Computed values

With r2SCAN+rVV10, we obtain for K2BiInS4 [P2/m] a me* of 0.32 m0.
With r2SCAN+U, we obtain for CaMn2SnO6 [R3] a me* of 2.00 m0.
Calculations on Rb2BaOsO6 [R-3] with r²SCAN yield a me* of 0.94 m0.
Calculations on MgSeO3 (magnesium selenite) [Pnma] with r²SCAN yield a me* of 1.50 m0.
Calculations on Li14Mn2Se9 [P-3] with r²SCAN yield a me* of 1.10 m0.
Calculations on C20H14O2S2 [C2/c] with r2SCAN+rVV10 yield a me* of 9.60 m0.
With r²SCAN, we obtain for RaHf(BO3)2 [R-3c] a me* of 0.78 m0.
Calculations on Ba2MnTaO6 [Pnma] with r2SCAN+U yield a me* of 0.98 m0.
With r2SCAN+rVV10, we obtain for C8H10Li4O13 [C2221] a me* of 4.00 m0.
Calculations on CdUO4 (cadmium monouranate) [R-3m] with r²SCAN yield a me* of 3.80 m0.
Calculations on Fr2SnCl4 [I4/mmm] with r2SCAN+rVV10 yield a me* of 0.35 m0.
Calculations on Tl2CdF4 [I4/mmm] with r²SCAN yield a me* of 0.57 m0.